Q: What does PBE+D3(BJ) give for trigonal ordered In0.25Ga0.75Te in P3m1?
A: The bulk modulus is 26 GPa.